Computed values

Formula, Symmetry, Case, Method, Remark, Result
OH⁻ attack on a Si(OH)F2-OSiH3 cluster representing SiO2 with Si–O bond rupture in aqueous medium, -, "1 extra explicit H2O, 1 M etchant, associative mechanism", LC-ωPBE-D3(BJ)/SMD//B3LYP-D4, "this method missed its lab check; with so few waters the separated reactants lie too high, so the etchant seems too reactive", "ΔG of the reactant complex vs. separated reactants (25 °C) -61.1 kJ/mol; first transition-state Gibbs energy referenced to infinitely separated reactants (silicon–oxygen bond formation and 2 hydrogen transfers, 25 °C) -1.6 kJ/mol; free energy of the adduct intermediate relative to the isolated reactants at 25 °C -84.9 kJ/mol; Gibbs free energy of TS2 (Si–O bond cleavage with H transfer) relative to the separated reactants at 25 °C -16.4 kJ/mol; Gibbs energy ΔG of the post-reactive complex relative to the reactants at infinite separation (25 °C) -73.3 kJ/mol"
platinum substituting for silicon with added hydrogen close to the interface between Si4O5N2 and Si(001), -, "z = 3.4 Å into Si, with z = 0 at interface 1", HISS, one site in one model; not checked against measurements, "binding energy of H relative to a free H atom (positive if bound), charge state +1 before and after binding 2.57 eV; binding energy of H relative to a free H atom (positive if bound), charge state 0 before and after binding 2.34 eV; binding energy of H relative to a free H atom (positive if bound), charge state -1 before and after binding 2.60 eV; binding energy of H relative to a free H atom (positive if bound), charge state -2 before and after binding 2.55 eV; binding energy relative to an isolated H atom with the Fermi level at the Si valence band maximum (positive = bound) 2.57 eV; E_bind (isolated H atom reference, EF = EV + Eg/2 of Si, > 0 if bound) 2.34 eV"
"fluorinated anatase TiO2(101) with 5.2 terminal and 5.2 bridge-bonded F/nm², after 2:1 F-for-O substitution at 0.9 O/nm²", -, lateral cell area of 1.16 nm², r²SCAN+rVV10, "a rebuilt layer, which a real surface needn't reach; from a provisional projection", mean F-Ti ICOHP for added F bonded to 1 Ti -6.46 eV; mean F-Ti bond order (ICOBI) for added F bonded to 1 Ti 1.00
hexagonal La2O3, P-3m1, "C_O defect, net magnetization 1 μB (q = +3), 2 μB (q = +2), metastable geometry for q = +3", HISS, one charge is never the lowest (negative U); the host also self-traps holes; such values missed their lab check, photoluminescence linewidth at 0 K for recombination of a valence-band hole with the defect in charge state +2 0.51 eV